Calculated properties

- Cd2HgTe3, (100) film, about 14 Å thick ({11-20} on the underlying hexagonal axes): PBEsol+D3(BJ)-ATM conduction band minimum below the vacuum level 4.14 eV
- Ag<sub>2</sub>Sn in I4/mmm, no. 139, (100) surface plane, slab thickness = 5.5 Å: r2SCAN DOS within ~0.2 eV of E<sub>F</sub> 0.277 states/eV per atom
- V<sub>2</sub>CGe in P6<sub>3</sub>/mmc, no. 194, (11-20) surface plane, slab thickness = 5.9 Å: HSE06 DOS within ~0.2 eV of E<sub>F</sub> 0.434 states/eV per atom
- BiVO<sub>4</sub> in Pnna, no. 52, W-for-vanadium substitution (W<sub>V</sub>), 1-in-8 replacement: r2SCAN lattice parameter along the a axis 5.706 Å, b-axis lattice constant 11.21 Å, unit-cell parameter c 4.878 Å, average of the 4 shortest interatomic distances from the doping site 1.856 Å, relative change in mean atomic volume 0.186 %
- Rb<sub>3</sub>CoH<sub>6</sub> in Fm-3m, no. 225, (110) surface plane, slab thickness = 11.9 Å: HSE06 theoretical band gap 2.86 eV
- RuRh<sub>4</sub> in I4/m, no. 87, (001) surface plane, slab thickness = 5.7 Å: mBEEF E<sub>vac</sub> − E<sub>F</sub> 4.89 eV
- ScCo<sub>2</sub>Al in Pm-3m, no. 221: PBEsol formation enthalpy -0.48 eV/atom
- Na<sub>4</sub>LiRuO<sub>4</sub> in C2, no. 5: PBEsol theoretical band gap 0.64 eV
- AuCu<sub>5</sub>Sn<sub>3</sub>Bi<sub>3</sub> in P3m1, no. 156, neutral antisite Sn on the Cu sublattice (Sn<sub>Cu</sub>) (site 5 of 5), 36-atom supercell, elemental reference states: PBEsol defect formation enthalpy ΔH<sub>f</sub> 0.68 eV
- GeSi<sub>5</sub>C<sub>5</sub>Sn in P3, no. 143, vanadium-for-Si substitution (site 1 of 3), 1-in-15 replacement: MGGAC net μ<sub>spin</sub> per cell 0.995 μB, largest atomic spin magnetic moment 1.036 μB
- MnAgZn in P4/nmm, (110) surface, 7.9 Å film: r2SCAN surface formation energy 1.64 J m-2
- PdAg in P-6m2, no. 187: BLYP DOS within ~0.2 eV of E<sub>F</sub> 0.472 states/eV per atom, mean Fermi velocity ⟨v<sub>F</sub>⟩ 6.430 10⁵ m/s
- Al<sub>2</sub>BPAs<sub>2</sub> in P3m1, no. 156, (11-20) surface plane, slab thickness = 3.7 Å: HSE06 (remark: doubtful: it includes the strain energy of another functional's geometry) surface formation energy 0.38 J m-2
- Cs2PbZn2S4 in C2/m, Te substituting for S (3-fold site), 1 in 12: HSE06 (remark: doubtful: it includes the strain energy of another functional's geometry) substitutional energy 0.56 eV
- Pt5Al in P4/mmm, (110) surface, 7.9 Å film: PBEsol surface formation energy 2.04 J m-2
- Ru<sub>2</sub>Co<sub>7</sub>Cu<sub>7</sub> in P3m1, no. 156: r2SCAN DOS within ~0.4 eV of E<sub>F</sub> 0.635 states/eV per atom, electron spin polarization in an energy window around E<sub>F</sub> -36.76 %, largest atomic spin magnetic moment 1.940 μB
- Sr<sub>4</sub>ZnIn, (110)-oriented film, approximately 8 Å thick, with Cd on the outermost In sites: HSE06 theoretical band gap 0.00 eV
- Rb<sub>2</sub>NaRhBr<sub>6</sub>, (10-10)-oriented film, thickness t ≈ 13 Å (ordered-cell indices): LDA ionization potential 5.40 eV
- CsLi2BiBr6 in R-3, (11-20) surface, 10.4 Å film: HSE06 theoretical smallest direct gap 3.845 eV
- ZrAuGa in P6<sub>3</sub>mc, no. 186, (11-20) surface plane, slab thickness = 4.4 Å: AM05 theoretical band gap 0.00 eV
- Ga<sub>5</sub>Ge in Cmmm, no. 65, (010) surface plane, slab thickness = 17.9 Å: SG4 DOS within ~0.2 eV of E<sub>F</sub> 0.401 states/eV per atom
- MgLa2O4 in Cmce, Cu substituting for Mg, 1 in 4: r2SCAN theoretical maximum gap around the Fermi energy 1.862 eV, theoretical energy of the lowest unoccupied state relative to the highest occupied state 1.862 eV
- LaBrI<sub>2</sub>, S-for-Br substitution (S<sub>Br</sub>) in a sheet, 1-in-8 replacement: HISS (remark: doubtful) theoretical maximum gap around the Fermi energy 2.006 eV
- Ru<sub>2</sub>ZnO<sub>6</sub> in P4<sub>2</sub>/mnm, no. 136, (100) surface plane, slab thickness = 9.1 Å: HSE06 (remark: doubtful: it includes the strain energy of another functional's geometry) surface formation energy 0.78 J m-2